compound  system  theory  remark  result
Cl adatom on Al/Co-terminated CoAl(110) pre-dosed with C2H5 at 5.5 nm⁻²  slab area 0.91 × 10⁻¹⁴ cm² per cell  rev-vdW-DF2  this method missed its lab check on clean surfaces; the layer rearranges into a higher form than its reference, and a lower one may exist; the search may have missed a lower arrangement of the layer  surface binding energy of the adsorbate, Eb (negative if bound) -3.42 eV; change in E_ads with respect to the pristine surface (positive = less strongly bound) 0.40 eV
(CH3)2NNH2 on C6H6/Mo(110) at a precoverage of 1.7 C6H6/nm²  slab area 1.75 × 10⁻¹⁴ cm² per cell  r2SCAN+rVV10//rev-vdW-DF2  the same calculation in rev-vdW-DF2 missed its lab check on clean surfaces  surface binding energy of the adsorbate, Eb (negative if bound) -1.50 eV
Si2Cl6 adsorbed on Si-terminated TaSi2(10-12) precovered with 6.5 CH3 per nm²  1.53 nm² cell  RPBE//rev-vdW-DF2  the same calculation in rev-vdW-DF2 missed its lab check on clean surfaces; the surface itself rearranges  surface binding energy of the adsorbate, Eb (negative if bound) 0.41 eV; change in E_ads with respect to the pristine surface (positive = less strongly bound) -0.01 eV
Al(dmap)(CH3)2 adsorbed on Al-terminated θ-CuAl2(001) precovered with 3.3 dmap per nm²  1.83 nm² cell, dmap: 1-dimethylamino-2-propoxide  RPBE//rev-vdW-DF2  the same calculation in rev-vdW-DF2 missed its lab check on clean surfaces  surface binding energy of the adsorbate, Eb (negative if bound) 0.45 eV
aniline adsorbed on bare Si(111), with adatoms and rest atoms (2×2)  intact molecule, surface coverage 0.65 nm^-2  ωB97M-V//r2SCAN+rVV10  the same calculation in r2SCAN+rVV10 missed its lab check  adsorption energy, negative when adsorption is favourable -1.51 eV
H2 adsorbed on Al-terminated Al3Ta(110) precovered with 10.0 C per nm²  1.4 nm² cell  r2SCAN+rVV10//rev-vdW-DF2  the same calculation in rev-vdW-DF2 missed its lab check on clean surfaces; the surface itself rearranges; the layer rearranges into a lower form than its reference; may include a further rebuilding of the surface  surface binding energy of the adsorbate, Eb (negative if bound) -0.05 eV; change in E_ads with respect to the pristine surface (positive = less strongly bound) 0.01 eV
MeOH adsorbed on hydroxylated MgO(111), with 13.1 bridging OH per nm²  intact molecule, surface coverage 1.09 nm^-2  r2SCAN+rVV10  not checked against measurements  adsorption energy, negative when adsorption is favourable -0.59 eV
H2 adsorbed on Si-terminated PtSi(011) (axes b < a < c) precovered with 5.1 CH3 per nm²  1.58 nm² cell  r2SCAN+rVV10//rev-vdW-DF2  the same calculation in rev-vdW-DF2 missed its lab check on clean surfaces  surface binding energy of the adsorbate, Eb (negative if bound) -0.04 eV
CH3CHCHC(CH3)O adsorbate on Al/Cu-terminated η2-CuAl(001) slab (axes b < c < a)  -  r2SCAN+rVV10//rev-vdW-DF2  the same calculation in rev-vdW-DF2 missed its lab check  surface binding energy of the adsorbate, Eb (negative if bound) -2.99 eV; formation energy relative to CH4(g), H2O(g) and H2(g) 3.09 eV
clean GaSb(110) with adsorbed ZrCl4  intact molecule, surface coverage 0.63 nm^-2  r2SCAN+rVV10  this method missed its lab check  adsorption energy, negative when adsorption is favourable -1.04 eV
NF3 adsorbed on the clean β-Si3N4(0001) surface  intact molecule, surface coverage 0.67 nm^-2  RPBE-D3//r2SCAN+rVV10  not checked against measurements; the surface is metastable, as it has a lower form; at best metastable, as a reacted form is lower in r2SCAN+rVV10  adsorption energy, negative when adsorption is favourable -0.27 eV
Si2H6 adsorbed on silicon-terminated IrSi(011) (lattice axes b < a < c) with a precoverage of 7.6 Si per nm²  slab area 1.57 × 10⁻¹⁴ cm² per cell  RPBE//rev-vdW-DF2  the same calculation in rev-vdW-DF2 missed its lab check on clean surfaces  surface binding energy of the adsorbate, Eb (negative if bound) 0.24 eV
chd adsorbed on Ru(0001) precovered with 1.3 dmpd per nm²  1.59 nm² cell, chd: 1,3-cyclohexadiene, dmpd: 2,4-dimethylpentadienyl  optB88-vdW//rev-vdW-DF2  the same calculation in rev-vdW-DF2 missed its lab check on clean surfaces  surface binding energy of the adsorbate, Eb (negative if bound) -2.02 eV
Ir(hfac)(CO)2 adsorbed on Ir(111) precovered with 5.6 NH per nm²  1.61 nm² cell, hfac: hexafluoroacetylacetonate  optB88-vdW//rev-vdW-DF2  the same calculation in rev-vdW-DF2 missed its lab check on clean surfaces; the layer rearranges into a lower form than its reference; the layer has a lower arrangement that the search missed; the search may have missed a lower arrangement of the layer  surface binding energy of the adsorbate, Eb (negative if bound) -2.84 eV
SiHCl3 adsorbate on a tetragonal MoSi2(112) slab with Si termination and a pre-existing Mo adlayer of 19.4 atoms nm⁻²  slab area 1.24 × 10⁻¹⁴ cm² per cell  r2SCAN+rVV10//rev-vdW-DF2  the same calculation in rev-vdW-DF2 missed its lab check on clean surfaces; an adsorbed state may be short-lived; it may split as it lands  surface binding energy of the adsorbate, Eb (negative if bound) -1.28 eV
Al(acac)Cl2 adsorbate on Al-terminated NiAl(100)  acac: acetylacetonate  r2SCAN+rVV10//rev-vdW-DF2  the same calculation in rev-vdW-DF2 missed its lab check; an adsorbate has partly split  surface binding energy of the adsorbate, Eb (negative if bound) -3.85 eV; formation energy (reference states: Al(s), CH4(g), H2O(g), HCl(g), H2(g)) -2.28 eV